Calculated properties

With HSE06 hybrid DFT, we obtain for InBN2 in P-6m2, no. 187 a calculated bandgap energy of 0.0 eV.

With HSE06 hybrid DFT, we obtain for LaAg5Se4 in C2/m, no. 12 ((100) in-plane biaxial strain of +1.6%, no out-of-plane cell relaxation) a calculated lowest direct bandgap of 0.597 eV.

Calculations on Ru4Ni5 in I4/mmm, no. 139 with r2SCAN meta-GGA yield a bulk modulus of 266 GPa.

With PET-OMat-S (machine-learned potential), we obtain for Ta2W3N5 in Amm2 a bulk modulus of 350 GPa.